crystal	symmetry	method	theoretical band gap [eV]
HfSSe	P2/m	HSE06 hybrid DFT	1.2